[V(C6H5O7)(H2O)3]⁰(aq), octahedral, triplet, ligand bound by 1 alcohol O and 2 carboxyl O, protonated at carboxyl O; ligand, in any protonation state: citrate by B3LYP-D4/C-PCM with 12 explicit outer waters -> mean interatomic distance from V to the ligand's alcoholic O 1.893 Å, average distance from vanadium to the coordinated carboxyl oxygen 2.010 Å, V–water bond distance (avg.) 2.081 Å, number of hydrogen bonds donated to outer-sphere water molecules 6, total number of HBs accepted from the outer solvating waters 7